DFT results

AuGaO$_{2}$ (space group R-3m, No. 166), elements: metals / r2SCAN / formation energy E$_{f}$ of the most favorable swap defect between two different elements 5.11 eV
Fe$_{2}$GaTe (space group P6$_{3}$/mmc, No. 194) / PBEsol / volume 21.7 Å3/atom
Ba4Pu2HfO10 (space group P21/c) / r²SCAN+rVV10 / formation energy -3.41 eV per atom
SrNi$_{3}$Rh$_{3}$As$_{4}$ (space group P-6m2, No. 187) / LDA / bulk modulus K 185 GPa
RaB$_{2}$O$_{4}$ (space group R-3, No. 148) / HSE06 / computed band gap 5.80 eV
CaY$_{2}$ThTe$_{6}$ (space group P-31m, No. 162) / r²SCAN+rVV10 / bulk modulus K 28 GPa
K$_{3}$SiF$_{7}$ (space group P4/mbm, No. 127) / r2SCAN / volume 14.6 Å3/atom
Ca$_{15}$Sc(AsO$_{3}$)(SeO$_{3}$)$_{15}$ (space group P1, No. 1) / r²SCANh / crystal density 3.98 g/cm^3 / decomposition energy ΔE$_{d}$ (compound minus competing phases) 19 meV/atom